Simulation summary

With PBEsol, we obtain for the (100) surface of CoFe (Cmmm) (8.3 Å film) an electronic density of states near the Fermi level (within about 0.2 eV) of 1.035 states/eV per atom, a spin polarization near the Fermi level of -70.39 % and a highest spin moment of any atom of 2.860 μ_B.

Calculations on AgAl (11-20) (R-3m) (8.8 Å thick layer) with PBE yield an electronic density of states near the Fermi level (within about 0.2 eV) of 0.408 states/eV per atom.

Calculations on CoZn (10-10) (P6_3/mmc) (4.5 Å thick layer) with WC yield an electronic density of states near the Fermi level (within about 0.2 eV) of 0.981 states/eV per atom, a spin polarization near the Fermi level of -54.52 % and a highest spin moment of any atom of 1.540 μ_B.

With AM05, we obtain for C54 TiSi2 (Fddd) an electronic density of states near the Fermi level (within about 0.2 eV) of 0.363 states/eV per atom.

Calculations on the (010) surface of Fe3PtPdNi (Amm2) (7.4 Å film) with PBEsol yield an electronic density of states near the Fermi level (within about 0.2 eV) of 0.911 states/eV per atom, a spin polarization near the Fermi level of -69.71 % and a highest spin moment of any atom of 3.009 μ_B.

With PBEsol, we obtain for W2B (101) (I4/mcm) (9.1 Å thick layer) an electronic density of states near the Fermi level (within about 0.2 eV) of 0.612 states/eV per atom.

Calculations on a (001) film of Li2AgSn2 (about 10 Å thick (on the ordered crystal's own axes), with Cd for the outermost Li) with r2SCAN (remark: doubtful) yield an electronic density of states near the Fermi level (within about 0.2 eV) of 0.498 states/eV per atom.

With PBEsol, we obtain for a (0001) film of Ni2In3 (about 11 Å thick, with Si for the outermost In) (remark: doubtful) an electronic density of states near the Fermi level (within about 0.2 eV) of 0.387 states/eV per atom.

With PBEsol, we obtain for Ag2CuSn (P2_1/m) an electronic density of states near the Fermi level (within about 0.2 eV) of 0.249 states/eV per atom.

With AM05, we obtain for NiAgCu2Al2 (110) (P4mm) (8.6 Å thick layer) (remark: doubtful) an electronic density of states near the Fermi level (within about 0.2 eV) of 0.343 states/eV per atom.

With LDA, we obtain for rocksalt NbC (001) (4.5 Å thick layer) an electronic density of states near the Fermi level (within about 0.2 eV) of 0.355 states/eV per atom.

With r2SCAN, we obtain for Nb4CoSi (101) (P4/mcc) (7.7 Å thick layer) an electronic density of states near the Fermi level (within about 0.2 eV) of 0.964 states/eV per atom.